Simulation summary

Compound & Symmetry & Method & Volume [Å³ per atom] \\
\hline
CoWP & Pnma, No. 62 & DFT-PBEsol & 11.9 \\
Li2Mg & Cmcm & PET-MAD-S 1.6 (machine-learned potential) & 21.1 \\
Y$_4$Ti$_3$SnO$_{14}$ & R-3m, No. 166 & TPSS & 12.1 \\
PdNiGe2 & Pmc21 & PET-OMat-S (machine-learned potential) & 15.1 \\